Computed values

interstitial H in amorphous In-W oxide (In:W = 5:1), mean over sites
functional: HISS
remark: a learned potential made the glass; leaves out levels buried in the valence band, so may be too shallow
ε_occ(H) − E_CBM, q = -1: -3.28 eV